compound  symmetry  system  theory  remark  result
tetragonal zirconium oxide  -  diffusion of interstitial N, triply negative  DFT (r2SCAN)  With this defect the whole of the smaller supercell can distort from the tetragonal structure, and fall in r2SCAN by 1.6 eV; The lowest form's or the saddle's largest moves, in the smaller cell and then in HSE06, add up to over 0.8 Å, so HSE06's value is less sure  E_mig for 3D diffusion 1.48 eV
Y₅Al₃C₄  P4/mbm, No. 127  diffusion of interstitial Al, path: the easiest  r2SCAN on a learned potential's paths  -  activation barrier for hopping 0.90 eV
corundum aluminium oxide  -  vacancy-mediated In diffusion on the Al sublattice, triply negative  DFT (r2SCAN)  -  E_mig for 3D diffusion 2.62 eV; highest transition-state energy among solute hops 2.54 eV
elemental silicon  -  diffusion of interstitial Li, singly positive  RPA+ on r2SCAN's orbitals  -  barrier to long-range migration in 3D 0.63 eV
polar orthorhombic hafnium dioxide  -  vacancy-mediated Zr diffusion on the Hf sublattice, net charge -4  RPA+ on r2SCAN's orbitals  The r2SCAN search in 96 sites also met a path whose top is at only about 2.3 eV; this method missed its lab check  migration energy within the (0 1 0) plane 2.89 eV
α-quartz germanium oxide  -  diffusion of interstitial Pt, net charge 0  DFT (r2SCAN)  -  migration energy along [0 0 1] 0.71 eV; upper bound on the 3D migration barrier 1.17 eV
anatase titanium(IV) oxide  -  diffusion of interstitial Cr, triply positive, unpaired electrons: 3  hybrid DFT (HSE06)  -  E_mig for 3D diffusion 1.18 eV
3C-carborundum  -  diffusion of interstitial Fe, doubly positive  CCSD(T) embedded in RPA+  At the highest saddle the closed shell isn't the lowest electronic state; If the spin changes on the way, to 4 unpaired electrons, the barrier in r2SCAN could be as low as 2.76 eV; If the spin changes on the way, to 4 unpaired electrons, the barrier in HSE06 could be as low as 2.55 eV; If the spin changes on the way, to 2 unpaired electrons, the barrier in r2SCAN in the smaller cell could be as low as 2.86 eV; this method missed its lab check  barrier to long-range migration in 3D 3.44 eV
BN  P63/mmc  Mn migration by the interstitial mechanism, hexagonal, charge +2, unpaired electrons: 5  DFT (r2SCAN)  -  migration barrier within the (0 0 1) plane 0.45 eV
zinc-blende boron monoarsenide  -  diffusion of interstitial Na, singly positive  DFT (r2SCAN)  -  E_mig for 3D diffusion 1.98 eV
Si2N2O  Cmc21  Mn migration by the interstitial mechanism, orthorhombic, charge +2, unpaired electrons: 5  hybrid DFT (HSE06)  -  migration energy along [0 0 1] 0.68 eV
bixbyite yttrium(III) oxide  -  diffusion of interstitial Au, singly positive  hybrid DFT (HSE06)  -  E_mig for 3D diffusion 0.70 eV
Ba4HfTi3O12  I4mm  O migration by the vacancy mechanism, charge: -2, path: the easiest  HSE06 on a learned potential's paths  -  activation barrier for hopping 0.53 eV
bulk 2H-tungsten(IV) sulfide  -  diffusion of interstitial Ti, singly positive, unpaired electrons: 3  DFT (r2SCAN)  -  migration barrier within the (0 0 1) plane 0.84 eV
fluorite-type calcium difluoride  -  diffusion of interstitial As, singly negative  hybrid DFT (HSE06)  -  migration barrier within the (1 1 1) plane 0.17 eV
bixbyite scandium(III) oxide  -  diffusion of interstitial C, doubly negative  hybrid DFT (HSE06)  this method missed its lab check  barrier to long-range migration in 3D 2.07 eV
MgO  -  Ni migration by the interstitial mechanism, rock-salt, charge 0  RPA+ on HSE06's orbitals  this method missed its lab check  barrier to long-range migration in 3D 0.52 eV
bixbyite indium sesquioxide  -  diffusion of interstitial Ar, net charge 0  DFT (r2SCAN)  this method missed its lab check  barrier to long-range migration in 3D 2.41 eV
zinc monoxide  -  diffusion of interstitial Mn, doubly positive, unpaired electrons: 5  hybrid DFT (HSE06)  this method missed its lab check  barrier to long-range migration in 3D 0.67 eV
Cu2MgGeSe4  I-42m  Cu migration by the vacancy mechanism, charge: 1, path: the easiest  r2SCAN on a learned potential's paths  -  activation barrier for hopping 1.03 eV
dilithium oxide  Fm-3m, No. 225  Li vacancy (V_{Li}) diffusion, ion charge: 1, path: the easiest  r2SCAN on a learned potential's paths  -  activation barrier for hopping 0.28 eV
α-quartz silicon(IV) oxide  -  diffusion of interstitial Al, triply positive  RPA+ on r2SCAN's orbitals  this method missed its lab check  migration energy along the [0 0 1] direction 0.17 eV
zircon-type hafnium(IV) silicate  -  diffusion of interstitial Cu, doubly positive, unpaired electrons: 1  RPA+ on HSE06's orbitals  this method missed its lab check  migration energy along the [0 0 1] direction 0.32 eV
gallium mononitride  -  vacancy-mediated As diffusion on the N sublattice, singly positive  hybrid DFT (HSE06)  this method missed its lab check  barrier to long-range migration in 3D 4.57 eV